DFT results

formula; system; functional; remark; (0/-1) charge transition level above the Si VBM [eV]
H interstitial close to the Si(111)/SiO2 interface; 3.4 Å inside a-SiO2 from interface 1, coordinated by 1 O (q = +1) or 1 Si (q = -1); TASK; "one site in one model; one charge is only metastable; includes a wider rearrangement of the stack; its rebonding leaves an atom further out short of a bond; the H stays a proton, with its electrons on the stack's own atoms; the same calculation in HSE06 missed its lab check"; -0.13